Computed values

Fe$_{5}$Ag$_{2}$Pt$_{2}$Ni (Pmm2) by GAM (remark: doubtful: it includes the strain energy of another functional's geometry) -> mixing energy relative to Fe$_{5}$Pt$_{4}$Ni and Fe$_{5}$Ag$_{4}$Ni in the Pmmm structure -9.953 meV atom⁻¹